First-principles data

* NbWS2Te2, neutral W vacancy in a sheet, 36-atom supercell: HISS (remark: doubtful) workfunction 5.33 eV